Calculations on the reaction CH2CH* → C2H2* + H* on Co/Si-terminated CoSi(100) with harmonic transition-state theory on r²SCAN+rVV10//rev-vdW-DF2 (remark: the same calculation in rev-vdW-DF2 missed its lab check on barriers; the slab's lower magnetic state isn't used) yield a log10 of the forward rate coefficient in s⁻¹ at 200 °C of -0.4, a log10 of the forward rate coefficient in s⁻¹ at 300 °C of 2.0, a log10 of the forward rate coefficient in s⁻¹ at 400 °C of 3.6 and a log10 k_b (s⁻¹ per site, unit coverages) at 300 °C of 8.3. With harmonic transition-state theory on rev-vdW-DF2, we obtain for N2H4(ads) → NH2NH(ads) + H(ads) on the Mo(111) surface (remark: this method missed its lab check on barriers) a log10 of the forward rate coefficient in s⁻¹ at 200 °C of 9.6, a log10 of the forward rate coefficient in s⁻¹ at 300 °C of 10.2, a log10 of the forward rate coefficient in s⁻¹ at 400 °C of 10.6, a log10 k_b (s⁻¹ per site, unit coverages) at 300 °C of -1.1 and a log10 of the fraction of gas-phase collisions with the surface that lead to reaction at 300 °C of 0.0. Calculations on the reaction Me-amd* + N2H4* → HMe-amd* + NH2NH* on Ru(10-11) (HMe-amd: N,N'-dimethylacetamidine, Me-amd: N,N'-dimethylacetamidinate) with harmonic transition-state theory on rev-vdW-DF2 (remark: this method missed its lab check on barriers) yield a log10 of the forward reaction rate per site in s⁻¹ at unit coverages and 200 °C of 6.2, a log10 of the forward reaction rate per site in s⁻¹ at unit coverages and 300 °C of 7.2, a log10 of the forward reaction rate per site in s⁻¹ at unit coverages and 400 °C of 8.0 and a log10 k_b (s⁻¹ per site, unit coverages) at 300 °C of 4.5. With harmonic transition-state theory on rev-vdW-DF2, we obtain for the reaction CH2C* → CHC* + H* on Ir(211) (remark: this method missed its lab check on barriers) a log10 of the forward rate coefficient in s⁻¹ at 200 °C of 11.4, a log10 of the forward rate coefficient in s⁻¹ at 300 °C of 11.6, a log10 of the forward rate coefficient in s⁻¹ at 400 °C of 11.8 and a log10 k_b (s⁻¹ per site, unit coverages) at 300 °C of 5.1. Calculations on the reaction Ir(EtCp)* → Ir* + (EtCp)* on Al/Ir-terminated IrAl(110) with harmonic transition-state theory on RPBE//rev-vdW-DF2 (remark: the barrier may be too low, as DFT didn't follow the whole path; a much lower path may exist; DFT didn't follow the whole path) yield a log10 of the forward rate coefficient in s⁻¹ at 200 °C of -16.5, a log10 of the forward rate coefficient in s⁻¹ at 300 °C of -11.5, a log10 of the forward rate coefficient in s⁻¹ at 400 °C of -8.0 and a log10 k_b (s⁻¹ per site, unit coverages) at 300 °C of 1.3. Calculations on CH3C(CH2)CH3* ⟶ CH3C(CH)CH3* + H* at the Al-terminated (110) facet of γ-phase TiAl with harmonic transition-state theory on rev-vdW-DF2 (remark: this method missed its lab check on barriers) yield a log10 of the forward rate coefficient in s⁻¹ at 200 °C of 5.5, a log10 of the forward rate coefficient in s⁻¹ at 300 °C of 6.5, a log10 of the forward rate coefficient in s⁻¹ at 400 °C of 7.2, a log10 k_b (s⁻¹ per site, unit coverages) at 300 °C of 4.0 and a log10 of the fraction of gas-phase collisions with the surface that lead to reaction at 300 °C of -5.2. Calculations on the reaction RhCp(CO)2* → Rh(CO)2* + (Cp)* on Rh(111) precovered with 12.7 H per nm² (simulation cell of 1.57 nm² in the surface plane) with harmonic transition-state theory on r²SCAN+rVV10//rev-vdW-DF2 (remark: the same calculation in rev-vdW-DF2 missed its lab check on clean surfaces' barriers; DFT didn't follow the whole path; the slab's lower magnetic state isn't used; may be too fast, as any rise to the separated fragments isn't counted) yield a log10 of the forward rate coefficient in s⁻¹ at 200 °C of 6.3, a log10 of the forward rate coefficient in s⁻¹ at 300 °C of 7.4, a log10 of the forward rate coefficient in s⁻¹ at 400 °C of 8.3 and a log10 γ (reaction probability per gas-phase collision with the surface, no blocking by the layer, 300 °C) of 0.0. With harmonic transition-state theory on optB88-vdW//rev-vdW-DF2, we obtain for cyclo[CH2CH2CH2CHCH]* → cyclo[CH2CH2CHCHCH]* + H* on Si-terminated tetragonal MoSi2(112) (remark: the same calculation in rev-vdW-DF2 missed its lab check on barriers) a log10 of the forward rate coefficient in s⁻¹ at 200 °C of 5.9, a log10 of the forward rate coefficient in s⁻¹ at 300 °C of 7.3, a log10 of the forward rate coefficient in s⁻¹ at 400 °C of 8.3 and a log10 of the fraction of gas-phase collisions with the surface that lead to reaction at 300 °C of -0.1. Calculations on H transfer from adsorbed SiHF to the Si/Ti-terminated C54-TiSi2(131) surface (unit cell with a < b < c) to give SiF* and H* with harmonic transition-state theory on r²SCAN+rVV10//rev-vdW-DF2 (remark: the same calculation in rev-vdW-DF2 missed its lab check on barriers) yield a log10 of the forward rate coefficient in s⁻¹ at 200 °C of 9.0, a log10 of the forward rate coefficient in s⁻¹ at 300 °C of 9.8, a log10 of the forward rate coefficient in s⁻¹ at 400 °C of 10.3 and a log10 k_b (s⁻¹ per site, unit coverages) at 300 °C of 11.2. With harmonic transition-state theory on rev-vdW-DF2, we obtain for the dissociation step *CH2OH → *CH2 + *OH on the (111) facet of Cu (remark: this method missed its lab check on barriers) a log10 of the forward rate coefficient in s⁻¹ at 200 °C of 3.8, a log10 of the forward rate coefficient in s⁻¹ at 300 °C of 5.5, a log10 of the forward rate coefficient in s⁻¹ at 400 °C of 6.6 and a log10 k_b (s⁻¹ per site, unit coverages) at 300 °C of 3.4. Calculations on scission of HCHO* into HCO* and H* on the (100) face of the δ phase of Ni2Si terminated by Ni (axes b < a < c) with harmonic transition-state theory on rev-vdW-DF2 (remark: this method missed its lab check on barriers) yield a log10 of the forward rate coefficient in s⁻¹ at 200 °C of 11.1, a log10 of the forward rate coefficient in s⁻¹ at 300 °C of 11.4, a log10 of the forward rate coefficient in s⁻¹ at 400 °C of 11.7, a log10 k_b (s⁻¹ per site, unit coverages) at 300 °C of 9.3 and a log10 of the fraction of gas-phase collisions with the surface that lead to reaction at 300 °C of 0.0.